Computed values

When a neutral Te vacancy (site 1 of 3) in Ti2MnTe6 in P-3m1 (36-atom cell) is calculated with LDA, the near-Fermi-level density of states (DOS, window half-width ≈ 0.4 eV) is 0.512 states/eV per atom, the spin polarization near the Fermi level is 9.92 %, the M$_{tot}$ per cell is 13.9 μ_B and the maximum site-projected spin moment is 3.989 μ_B.
We ran r2SCAN on NiCoY$_{2}$B$_{2}$N$_{2}$ in P$\bar{4}$m2 and found that its near-Fermi-level density of states (DOS, window half-width ≈ 0.4 eV) is 0.311 states/eV per atom.
We ran MS1 on Pt$_{2}$HfSi$_{2}$ in I4/mmm and found that its near-Fermi-level density of states (DOS, window half-width ≈ 0.4 eV) is 0.517 states/eV per atom.
We ran HSE06 on a S$_\text{Sb}$ center (site 3 of 3) in GaBPSb in Cm (1/6 substitution) and found that its near-Fermi-level density of states (DOS, window half-width ≈ 0.4 eV) is 0.119 states/eV per atom.
We ran AM05 on NiZr$_{2}$Ge$_{2}$ in C2/m and found that its near-Fermi-level density of states (DOS, window half-width ≈ 0.4 eV) is 0.532 states/eV per atom.
We ran r2SCAN on a neutral In-on-Pt antisite (8-fold site) in BaPt4In6 in P-6m2 (33-atom cell) and found that its near-Fermi-level density of states (DOS, window half-width ≈ 0.4 eV) is 0.337 states/eV per atom.
When PtMg$_{2}$SrSi in I4mm is calculated with PBEsol, the near-Fermi-level density of states (DOS, window half-width ≈ 0.4 eV) is 0.447 states/eV per atom.
We ran PBEsol+D3(BJ) on In$_{3}$Sr$_{9}$O$_{2}$ in P$\bar{3}$m1 and found that its near-Fermi-level density of states (DOS, window half-width ≈ 0.4 eV) is 0.815 states/eV per atom.
We ran r2SCAN on a Sn$_\text{Ge}$ center in Ni$_{2}$BaGe in P6$_{3}$/mmc (1/8 substitution) and found that its near-Fermi-level density of states (DOS, window half-width ≈ 0.4 eV) is 0.676 states/eV per atom.
When Al$_{5}$Zn$_{2}$Ta in C2/m is calculated with r2SCAN, the near-Fermi-level density of states (DOS, window half-width ≈ 0.4 eV) is 0.342 states/eV per atom.
We ran PBEsol on a Pb$_\text{Nb}$ center (5-fold site) in Nb$_{4}$BaO$_{6}$ in P4/mmm (6.25% Pb doping) and found that its near-Fermi-level density of states (DOS, window half-width ≈ 0.4 eV) is 0.245 states/eV per atom.
When a Zn$_\text{In}$ center in In$_{3}$Pd$_{4}$ in R$\bar{3}$ (1/12 substitution) is calculated with HSE06, the near-Fermi-level density of states (DOS, window half-width ≈ 0.4 eV) is 0.303 states/eV per atom.
We ran HSE12 on a neutral Vac$_\text{Cu}$ center in CuAgBa$_{2}$ in R3m (supercell of 28 atoms) and found that its near-Fermi-level density of states (DOS, window half-width ≈ 0.4 eV) is 0.628 states/eV per atom.
We ran PBEsol on a Pt$_\text{Ru}$ center in ZnRuZr$_{2}$ in P4/mmm (1/8 substitution) and found that its near-Fermi-level density of states (DOS, window half-width ≈ 0.4 eV) is 0.635 states/eV per atom.
When A15 V3Si in Pm-3n is calculated with r2SCAN, the near-Fermi-level density of states (DOS, window half-width ≈ 0.4 eV) is 1.186 states/eV per atom.
We ran r²SCAN-L on a Ni$_\text{Ti}$ center in Co$_{7}$Ti$_{4}$Ge$_{6}$ in Im$\bar{3}$m (25% Ni doping) and found that its near-Fermi-level density of states (DOS, window half-width ≈ 0.4 eV) is 0.613 states/eV per atom.
We ran PBEsol on VNb$_{3}$Ta$_{4}$C$_{8}$ in P2/m and found that its near-Fermi-level density of states (DOS, window half-width ≈ 0.4 eV) is 0.366 states/eV per atom.
We ran BEEF-vdW on a neutral Vac$_\text{Cr}$ center in Al$_{2}$Cr in Cmcm (supercell of 48 atoms) and found that its near-Fermi-level density of states (DOS, window half-width ≈ 0.4 eV) is 0.480 states/eV per atom, its spin polarization near the Fermi level is -4.14 %, its M$_{tot}$ per cell is 2.465 μ_B and its maximum site-projected spin moment is 2.043 μ_B.
We ran LDA on AlTi$_{7}$ in Fm$\bar{3}$m and found that its near-Fermi-level density of states (DOS, window half-width ≈ 0.4 eV) is 1.539 states/eV per atom.
When Sr3Ti2RhO9 in P-3m1 is calculated with v2-sregTM, the near-Fermi-level density of states (DOS, window half-width ≈ 0.4 eV) is 0.249 states/eV per atom, the spin polarization near the Fermi level is -47.74 % and the maximum site-projected spin moment is 0.556 μ_B.
When a Sn$_\text{Al}$ center (site 1 of 4) in Al$_{8}$CaSr$_{3}$ in P3m1 (1/24 substitution) is calculated with HSE06, the near-Fermi-level density of states (DOS, window half-width ≈ 0.4 eV) is 0.413 states/eV per atom.
We ran vdW-DF3-opt1 on Ti$_{2}$ZrN$_{4}$ in Cmcm and found that its near-Fermi-level density of states (DOS, window half-width ≈ 0.4 eV) is 0.099 states/eV per atom.
We ran HSE06 on a neutral Ag antisite on the Mo site in Ag1 Al1 Mo3 Nb3 in R3 (32-site supercell) and found that its near-Fermi-level density of states (DOS, window half-width ≈ 0.4 eV) is 0.682 states/eV per atom.
When a Pt$_\text{Ta}$ center in L12 Rh$_{3}$Ta (1/8 substitution) is calculated with PBEsol, the near-Fermi-level density of states (DOS, window half-width ≈ 0.4 eV) is 0.789 states/eV per atom.
When a neutral Vac$_\text{Zn}$ center (next to 3 Zn) in Zn$_{3}$PtY$_{2}$ in Pmm2 (supercell of 24 atoms) is calculated with HISS, the near-Fermi-level density of states (DOS, window half-width ≈ 0.4 eV) is 0.533 states/eV per atom.
We ran HSEsol on a Hg$_\text{Au}$ center in Ga$_{2}$Au$_{3}$Ba in P6/mmm (1/18 substitution) and found that its near-Fermi-level density of states (DOS, window half-width ≈ 0.4 eV) is 0.367 states/eV per atom.
We ran LDA on Mo substituting for Ta in TaSi2 in P3212 (1 in 9) and found that its near-Fermi-level density of states (DOS, window half-width ≈ 0.4 eV) is 0.300 states/eV per atom.
When a Ca$_\text{Y}$ center (17-fold site) in Ga$_{8}$Ag$_{3}$Y$_{3}$ in C2/m (1/6 substitution) is calculated with r2SCAN, the near-Fermi-level density of states (DOS, window half-width ≈ 0.4 eV) is 0.223 states/eV per atom.
When Re substituting for In in Bi2Te3-type In2Te3 in R-3m (1 in 14) is calculated with rVV10, the near-Fermi-level density of states (DOS, window half-width ≈ 0.4 eV) is 0.459 states/eV per atom.
When Au substituting for Cu (site 3 of 3) in AgCu3Zn4 in P4/mmm (1 in 12) is calculated with HSE06, the near-Fermi-level density of states (DOS, window half-width ≈ 0.4 eV) is 0.208 states/eV per atom.
We ran r2SCAN on AgNi$_{3}$La$_{2}$Si$_{4}$ in P$\bar{4}$m2 and found that its near-Fermi-level density of states (DOS, window half-width ≈ 0.4 eV) is 0.494 states/eV per atom.
When an In$_\text{Sn}$ center in Sn$_{2}$CuNi in P$\bar{3}$m1 (1/18 substitution) is calculated with r2SCAN, the near-Fermi-level density of states (DOS, window half-width ≈ 0.4 eV) is 0.388 states/eV per atom.